Computed values

Q: What does DFT-HSE06 give for Zn₃Ga₅ intermetallic (No. 166)?
A: The bulk modulus is 61 GPa.

Q: What does DFT-PBEsol give for Ca₄AuZn intermetallic (No. 123)?
A: The bulk modulus is 29 GPa.

Q: What does DFT-PBEsol give for Sr2PtI (P21/m)?
A: The bulk modulus is 34 GPa.

Task: estimate the MACE-MPA-0 (machine-learned potential) result for V₂WMo₂ intermetallic (No. 166).
Answer: bulk modulus 282 GPa

Q: What does SevenNet-l3i5+D3(BJ) (machine-learned potential) give for the barium osmium fluoride BaOsF₆ (No. 148)?
A: The bulk modulus is 43 GPa.

Q: What does DFT-r2SCAN give for K₂HfH₄F₂ (No. 38)?
A: The bulk modulus is 49 GPa.

Q: What does SevenNet-l3i5 (machine-learned potential) give for Ni₃Te₂Se₄ (No. 12)?
A: The bulk modulus is 88 GPa.

Task: estimate the PET-OMat-S (machine-learned potential) result for the magnesium nickel arsenide Mg₂Ni₃As (No. 194).
Answer: bulk modulus 113 GPa